First-principles data

Crystal; Space group; Method; ρ_calc [g/cm³]; Decomposition energy ΔEd (compound minus competing phases) [meV per atom]; Cohesive energy Ec [eV atom⁻¹]; Density of states at the Fermi level [per eV per atom]
W5Mo; Cmmm; r2SCAN; 17.71; 8; 7.57; 0.39